Calculated properties

Crystal  Symmetry  Case  Method  Remark  Work function [eV]
TiAl  P4/mmm  free-standing 0.42 nm thick (110) film, indices of the four-atom cell, 3 atomic layers, both faces Al-terminated  PBEsol on rescaled r2SCAN geometries  this method missed its lab check on elements' work functions  4.39
TiSi₂  Fddd  unsupported nanowire of diameter 0.81 nm with its axis along [010], made, axes chosen so that a < b < c, 30-atom Ti₁₀Si₂₀ repeat unit  PBEsol on rescaled r2SCAN geometries  this method missed its lab check on elements' work functions; partly reconstructed from the ideal cut  3.89